First-principles data

## C29H35NO6 (P1)
r²SCAN+rVV10 shifted to the HSE06 gap results
refractive index at long wavelengths: 1.69
electronic permittivity: 2.86
refractive index at 589 nm: 1.73
birefringence at long wavelengths: 0.137
birefringence at 589 nm: 0.172
Abbe number: 23

## Gd(SH)2Br (P21/m)
r²SCAN+rVV10 results
Curie temperature: 1.8 K
mean field temperature: 4.8 K
Curie Weiss temperature: 4.8 K
magnon bandwidth: 0.81 meV

## Rb₆Au₂OBr₂ (C2/m, no. 12)
r²SCAN+rVV10 results
mean Bader charge (Rb): 0.79 e
mean Bader charge (Au): -0.81 e
mean Bader charge (O): -1.48 e
mean Bader charge (Br): -0.83 e

## Sc₃AlC₄ (Immm, no. 71)
r2SCAN results
elastic constant (C44): 120 GPa
elastic constant (C55): 120 GPa
elastic constant (C66): 145 GPa